With scattering in proportion to the density of states in r²SCAN with spin-orbit coupling, we obtain for Ag3BiSe3 in R3c (temperature: 300, doping: 20) an n-type Seebeck coefficient S (n = 10²⁰ cm⁻³, T = 300 K, scattering rate ∝ DOS) of -124 μV K⁻¹ and a p-type Seebeck coefficient S (10²⁰ cm⁻³, 300 K, DOS-proportional scattering) of 28 μV K⁻¹.
With scattering in proportion to the density of states in r²SCAN with spin-orbit coupling, we obtain for Ca3SbN in Pm-3m, #221 (temperature: 300, doping: 20) an n-type Seebeck coefficient S (n = 10²⁰ cm⁻³, T = 300 K, scattering rate ∝ DOS) of -39 μV K⁻¹ and a p-type Seebeck coefficient S (10²⁰ cm⁻³, 300 K, DOS-proportional scattering) of 18 μV K⁻¹.
With scattering in proportion to the density of states in r²SCAN with spin-orbit coupling, we obtain for Ba2ZnAs2 in Ibam (temperature: 300, doping: 20) an n-type Seebeck coefficient S (n = 10²⁰ cm⁻³, T = 300 K, scattering rate ∝ DOS) of -25 μV K⁻¹ and a p-type Seebeck coefficient S (10²⁰ cm⁻³, 300 K, DOS-proportional scattering) of 161 μV K⁻¹.
With scattering in proportion to the density of states in r²SCAN with spin-orbit coupling, we obtain for half-Heusler ScRhTe (temperature: 300, doping: 20) an n-type Seebeck coefficient S (n = 10²⁰ cm⁻³, T = 300 K, scattering rate ∝ DOS) of -168 μV K⁻¹ and a p-type Seebeck coefficient S (10²⁰ cm⁻³, 300 K, DOS-proportional scattering) of 39 μV K⁻¹.
Calculations on Ti4MoC5 in P63/mmc (temperature: 300, doping: 20) with scattering in proportion to the density of states in r²SCAN with spin-orbit coupling yield an n-type Seebeck coefficient S (n = 10²⁰ cm⁻³, T = 300 K, scattering rate ∝ DOS) of 11 μV K⁻¹ and a p-type Seebeck coefficient S (10²⁰ cm⁻³, 300 K, DOS-proportional scattering) of 35 μV K⁻¹.
Calculations on LiBiTe2 in R-3m, #166 (temperature: 300, doping: 20) with scattering in proportion to the density of states in r²SCAN with spin-orbit coupling yield an n-type Seebeck coefficient S (n = 10²⁰ cm⁻³, T = 300 K, scattering rate ∝ DOS) of -10 μV K⁻¹ and a p-type Seebeck coefficient S (10²⁰ cm⁻³, 300 K, DOS-proportional scattering) of 53 μV K⁻¹.
Calculations on TlAlTe2 in I4/mcm (temperature: 300, doping: 20) with scattering in proportion to the density of states in r²SCAN with spin-orbit coupling yield an n-type Seebeck coefficient S (n = 10²⁰ cm⁻³, T = 300 K, scattering rate ∝ DOS) of -39 μV K⁻¹ and a p-type Seebeck coefficient S (10²⁰ cm⁻³, 300 K, DOS-proportional scattering) of 89 μV K⁻¹.
Calculations on Tl2CdSiTe4 in I-42m, #121 (temperature: 300, doping: 20) with scattering in proportion to the density of states in r²SCAN with spin-orbit coupling yield an n-type Seebeck coefficient S (n = 10²⁰ cm⁻³, T = 300 K, scattering rate ∝ DOS) of -82 μV K⁻¹ and a p-type Seebeck coefficient S (10²⁰ cm⁻³, 300 K, DOS-proportional scattering) of 59 μV K⁻¹.
Calculations on BaZrTe3 in Pnma, #62 (temperature: 300, doping: 20) with scattering in proportion to the density of states in r²SCAN with spin-orbit coupling yield an n-type Seebeck coefficient S (n = 10²⁰ cm⁻³, T = 300 K, scattering rate ∝ DOS) of -63 μV K⁻¹ and a p-type Seebeck coefficient S (10²⁰ cm⁻³, 300 K, DOS-proportional scattering) of 103 μV K⁻¹.
With scattering in proportion to the density of states in r²SCAN with spin-orbit coupling, we obtain for SrAgP in P6_3/mmc, #194 (temperature: 300, doping: 20) an n-type Seebeck coefficient S (n = 10²⁰ cm⁻³, T = 300 K, scattering rate ∝ DOS) of -7 μV K⁻¹ and a p-type Seebeck coefficient S (10²⁰ cm⁻³, 300 K, DOS-proportional scattering) of 29 μV K⁻¹.